crystal, space group, theory, electron mass (in the ab plane) [m_e], electron mass (along c) [m_e]
Cs2LiGaCl6, P-3m1, r2SCAN+rVV10, 0.73, 2.4
Tb7CoI12, R-3, r2SCAN+rVV10, 4.2, 1.4